Computed values

cadmium mercury zinc telluride Cd₂HgZnTe₄ (C2, No. 5) by PBE (remark: doubtful: the gap is so narrow that the bands may be inverted) → conduction-band effective mass 0.03 m₀
TaNb₃As₄O₂₀ (Pm, No. 6) by PBE (remark: doubtful) → conduction-band effective mass 0.86 m₀
ZnCd₃Te₂Se₂ (Fmm2, No. 42) by r2SCAN → conduction-band effective mass 0.09 m₀
lithium aluminum gallium oxide Li₄AlGa₃O₈ (P1, No. 1) by PBEsol → conduction-band effective mass 0.42 m₀
Bi2Sb2S3Te3 (Cm) by r2SCAN+D3(BJ) → conduction-band effective mass 0.17 m₀
barium zirconium tin oxide Ba₂ZrSnO₆ (Fm3̄m, No. 225) by LDA → conduction-band effective mass 0.45 m₀
Bi₃SbS₂Te₄ (Cm, No. 8) by r2SCAN+D4 → conduction-band effective mass 0.14 m₀
Al₄AsP₃O₁₆ (I4̄, No. 82) by PBE → conduction-band effective mass 0.78 m₀